Crystal  Symmetry  Functional  a [angstrom]  Length of lattice vector b [angstrom]  c-axis lattice parameter [angstrom]  Volumetric mass density [g/cm³]  Average nearest-neighbor distance ⟨d_NN⟩ [angstrom]  Lattice angle β of the conventional cell [degrees]
TaInCl8  P2  PBE+D3(BJ)  5.900  7.785  6.072  3.491  2.345  98.84